Simulation summary

Q: What does r2SCAN+rVV10 give for EtCOOH adsorbed on bare θ-TaN(0001), ending in Ta (coverage 1.12 per nm², intact) (remark: the surface is metastable, as it has a lower form; at best metastable, as a reacted form is lower in r2SCAN+rVV10)?
A: The d$_{min}$(O_ads-Ta_surf) is 2.11 angstrom, the d$_{min}$(C_ads-Ta_surf) is 2.19 angstrom and the largest C-O bond length change upon adsorption is 0.330 angstrom.